Calculated properties

At the r2SCAN meta-GGA level, Zn₄Pt₄Ba₃ (I-43m) shows an electric field gradient V_zz at Pt of -27.9 ×10²¹ V/m² and an electric field gradient asymmetry η at the platinum nucleus of 0.00.